- clean α-Al2O3(0001), surface Al atom (bonded to 3 O, and to O of the adsorbate; 0.3 Å above the adsorbate-free surface's top heavy atom) beside intact adsorbed CO2, 0.73 nm⁻² coverage: r²SCAN ΔSCF on r²SCAN+rVV10 geometries (remark: its calibration, in a metal, may not carry over) Al 2p3/2 core-level binding energy (CLBE, from the surface's pre-adsorption vacuum level, aligned to one measured peak) 79.11 eV
- an intermediate of the gas-phase ligand exchange HfCl4 + BH3 → HfHCl3 + BH2Cl, singlet, with both the old and the new bonds: ωB97X-D3(BJ) entropy with respect to the infinitely separated reactants (298 K, 1 bar) -137.2 J/(mol K), Hf–B bond length (additional bond between the reactants) 2.41 Å, Hf–B Mayer BO (additional inter-reactant bond) 0.34, Hf–H bond length (additional bond between the reactants) 2.17 Å, Hf–H Mayer BO (additional inter-reactant bond) 0.25, Hirshfeld charge of the first reactant fragment 0.10 e